Calculated properties

- cubic Ti9Os3Rh4 in Pm-3m, no. 221: DFT-r2SCAN magnetization M 0.00 Bohr magnetons per atom
- orthorhombic CsInBr2 in Cmcm, no. 63: r²SCAN+rVV10 cell volume per atom 36.2 Å^3/atom